| Compound | Symmetry | Case | Method | Remark | Electron affinity (EA) [eV] | expt. |
|---|---|---|---|---|---|---|
| ilmenite-type ZnGeO3 | R-3 | (11-20) surface, 5.0 Å film | DFT-LDA | - | 5.48 | - |
| ordered Ge₀.₂₅Si₀.₇₅ (110) | Cmcm, #63 | film thickness: 6.3 Å, termination: H | GGA-PBE | - | 3.43 | - |
| ordered In₀.₅Ga₀.₅P (112̄0) | P3m1, #156 | 4.0 Å thin film | HSE06@PBE | - | 3.53 | - |
| AlGaInN₃ (001) | P2₁, #4 | 14.7 Å thin film | r²SCAN | - | 4.30 | - |
| titanous chloride | - | freestanding sheet | GGA-PBE | - | 5.16 | - |
| CsI | Fm-3m | (110) surface, 16.7 Å film | HSE06@PBE | - | 1.49 | CsI (Pm-3m): electron affinity 0.1 eV |
| HfO₆SnSr₂ (100) | I4/m, #87 | 5.6 Å thin film | RPBE | - | 1.59 | - |
| Mg4CaZnCl12 | - | sheet | GGA-PBEsol | - | 3.12 | - |
| plumbous oxide | Pmn2₁, #31 | freestanding sheet, number of layers: 4 | HSE06@PBE | - | 2.71 | - |
| rhombohedral germanium(II) telluride (112̄0) | - | 8.4 Å thin film | PW91 | - | 4.13 | GeTe (R3m): electron affinity 4.2 eV (2e+20 carriers per cm³, from Al-Al2O3-GeTe junction, tunnelling) |
| 1T-hafnium(IV) sulfide | - | freestanding sheet, number of layers: 4 | DFT-LDA | - | 5.64 | - |
| O₄Pb₃Sn | Pmm2, #25 | freestanding sheet, number of layers: 2 | HSE06@PBE | doubtful | 3.09 | - |